Calculated properties

Task: estimate the r2SCAN+rVV10//rev-vdW-DF2 result for the CHOH* fragmentation step giving CH* + OH* on an Ru(10-15) slab (remark: the same calculation in rev-vdW-DF2 missed its lab check).
Answer: E_a from the adsorbed reactant 0.41 eV